First-principles data

| Crystal | System | Theory | Remark | Result |
|---|---|---|---|---|
| gaseous Si(NEt2)(OMe)3⁺ | doublet, cation of: (diethylamino)trimethoxysilane | ωB97X-D3(BJ) | - | Si-N distance 1.827 Å; Si-O distance (center to ligand) 1.598 Å; smallest N-Si-O angle 101 degrees; largest N-Si-O angle 105 degrees; smallest O-Si-O angle 112 degrees; largest O-Si-O angle 117 degrees |
| clean Ge(100)-p(2×2) with buckled dimers | O atom (bonded to C, and to Ge of the surface) of intact adsorbed acetic acid, coverage = 0.78/nm2 | PBEsol ΔSCF on r²SCAN+rVV10 geometries | less sure, as electrons probably drifted into a level that the hole pulls down | core-level O 1s binding energy (from the vacuum level of the adsorbate-free surface, calibrated to one measured line) 538.05 eV |
| amorphous InGaZnO4 of low density (4.75 g/cm³) | In atom (neighbours O at 2.08, 2.09, 2.11 and 2.12 Å; H at 2.00 Å; nearest metal Zn at 3.13 Å; 2.0 Å from the defect) at an O vacancy holding two H (charge +1; as two H on metals; the missing O was bonded to 2 In and 1 Ga; nearest metals Ga at 1.7 Å, In at 2.0 Å, In at 2.4 Å, Ga at 3.3 Å and Zn at 3.9 Å) | HSE06 on r²SCAN geometries | a learned potential made the glass; the structure isn't a minimum in HSE06; this form is never the stable one in HSE06 | net s spin on the atom (in its PAW sphere) -0.002 electrons; net p spin on the atom (in its PAW sphere) -0.002 electrons; net d spin on the atom (in its PAW sphere) 0.001 electrons |
| Ga(tBu)3 adsorbed on hydroxylated α-Al2O3(0001), with 15.3 bridging OH per nm² | undissociated, 0.73 molecules/nm² | ωB97M-V//r²SCAN+rVV10 | not checked against measurements | adsorption energy (negative if bound) -1.00 eV |